Simulation summary

[r²SCAN] LiF (lithium fluoride) [R-3m, rhombohedral] (remark: the crystal is unstable): oxidation limit against Li = 6.28 V